We ran r2SCAN+rVV10 on monoclinic C8H7CuF3N4O4S [Cc] and found that its density of states effective mass for electrons is 7.1 mₑ, its effective density of states in the conduction band at 300 K is 4.7e+20 per cm³, its energy of the next same-spin conduction band above the lowest conduction band is 1.13 eV, its hole mass is 29 mₑ, its valence-band density-of-states effective mass is 14 mₑ and its N_v at 300 K is 1.3e+21 per cm³.

We ran r2SCAN meta-GGA on trigonal Ba3Al2ZrO8 (barium aluminum zirconium oxide) [P-3m1] and found that its density of states effective mass for electrons is 4.6 mₑ, its effective density of states in the conduction band at 300 K is 2.5e+20 per cm³, its energy separation to the next conduction band is 0.00 eV, its hole mass is 4.5 mₑ, its valence-band density-of-states effective mass is 5.5 mₑ and its N_v at 300 K is 3.3e+20 per cm³.

We ran r2SCAN+rVV10 on triclinic Ru(HF2)F4 [P-1] and found that its density of states effective mass for electrons is 28 mₑ, its effective density of states in the conduction band at 300 K is 3.8e+21 per cm³, its energy of the next same-spin conduction band above the lowest conduction band is 0.01 eV, its hole mass is 29 mₑ, its valence-band density-of-states effective mass is 19 mₑ and its N_v at 300 K is 2.1e+21 per cm³.

When trigonal CsDyGeBr6 [P312] is calculated with r2SCAN+rVV10, the density of states effective mass for electrons is 2.4 mₑ, the effective density of states in the conduction band at 300 K is 9.5e+19 per cm³, the energy separation to the next conduction band is 0.24 eV, the hole mass is 20 mₑ, the valence-band density-of-states effective mass is 16 mₑ and the N_v at 300 K is 1.6e+21 per cm³.